r²SCAN on r²SCAN+rVV10 geometries predicts that a surface N atom (bonded to 2 H, and to C of the adsorbate; accepting an H bond from N, donating an H bond to N; 0.9 Å above the adsorbate-free surface's top heavy atom) beside reacted CO (turned into CH2NO (with NH2 from the slab, on Ga)) on GaN(10-10) with 1 ML of NH2 on Ga and 1 ML of H on N (1 ML = one per top-layer atom of that element) (surface concentration Γ = 1.01 nm⁻²) (remark: other products may be lower) has a ground-state partial charge on N from Bader analysis of -1.36 e and a q_Bader(N) with the core hole (hole charge included) of -1.31 e.

r²SCAN on r²SCAN+rVV10 geometries predicts that a surface N atom (bonded to 4 Ta, and to Al of the adsorbate; 0.2 Å above the adsorbate-free surface's top heavy atom) beside intact adsorbed AlEt3 on bare, distorted (100) surface of cubic TaN (surface concentration Γ = 0.65 nm⁻²) (remark: the thin slab distorts; the surface is metastable, as it has a lower form) has a ground-state partial charge on N from Bader analysis of -1.83 e and a q_Bader(N) with the core hole (hole charge included) of -1.52 e.

r²SCAN on r²SCAN+rVV10 geometries predicts that a surface N atom (bonded to 2 Si, and to W of the adsorbate; 0.2 Å below the adsorbate-free surface's top heavy atom; one of 3 alike) beside intact adsorbed W(NtBu)2(NMe2)2 on bare β-Si3N4(0001) (coverage 0.67 per nm²) (remark: the surface is metastable, as it has a lower form; partly dissociated, with a bond stretched by over 18%) has a ground-state partial charge on N from Bader analysis of -2.11 e, a q_Bader(N) with the core hole (hole charge included) of -1.63 e and a difference between the highest and lowest initial-state N 1s shifts of like atoms of 0.27 eV.

r2SCAN gives the vacancy–sulfur complex (V_N–S_N) in wurtzite aluminium nitride (P6_3mc) (net charge -2 e) (remark: leaves out electrons in basins with no nucleus) a q_Bader(N) for one atom 4.3 Å from the defect center of -2.43 e and a q_Bader(N) for one atom 4.5 Å from the defect center of -2.40 e.